Q: What does r2SCAN+rVV10 give for the reaction Hf(NMe2)4 → C8H23HfN4* + H* (by C-H scission; Hf(NMe2)4 = tetrakis(dimethylamido)hafnium) at a full inhibitor layer of 1-hexene (bound by BuCHCH2 → C6H11* + ½ H2; 4.4 per nm²), less one molecule per cell, on clean (0001) surface of ruthenium (1.57 nm² periodic slab model)?
A: The C–H distance between the reacting atoms in the transition state is 1.62 angstrom, the H–Ru distance between the reacting atoms in the transition state is 1.72 angstrom and the C–Ru distance between the reacting atoms in the transition state is 2.36 angstrom.